DFT results

Ta6S (C2/c), (110) surface | r2SCAN meta-GGA | surface energy per unit area 2.22 J/m2
As1 P1 Se3 (Pnn2, #34), (010) slab | r²SCAN+D4 | surface energy per unit area 0.14 J/m2
Ag3VTe4 (P-43m), (111) surface | r²SCAN+rVV10 (remark: may be polar) | surface energy per unit area 0.48 J/m2
K1 Si1 Te1 (Fm-3, #202), (100) slab | r²SCAN+rVV10 | surface energy per unit area 0.30 J/m2
H2 N6 Ti5 (R-3m, #166), (0001) slab | r2SCAN meta-GGA | surface energy per unit area 0.10 J/m2
Mo2FeB2 (P4/mbm), (100) surface | r2SCAN meta-GGA | surface energy per unit area 3.30 J/m2
As1 Dy15 O24 (P1, #1), (-311) slab | r2SCAN meta-GGA | surface energy per unit area 1.07 J/m2
Na3LiMo6Se8 (P-1), (01-1) surface | r2SCAN meta-GGA | surface energy per unit area 0.43 J/m2
O1 P2 Sr3 (R-3c, #167), (10-14) slab | r2SCAN meta-GGA | surface energy per unit area 0.63 J/m2
In1 La3 Se6 (Cmc21, #36), (021) slab | r²SCAN+rVV10 | surface energy per unit area 0.64 J/m2
Bi3 O36 Sc1 Ta12 (Pm, #6), (20-1) slab | r2SCAN meta-GGA | surface energy per unit area 0.89 J/m2
Sc2MnRh (Fm-3m), (110) surface | r2SCAN meta-GGA | surface energy per unit area 1.37 J/m2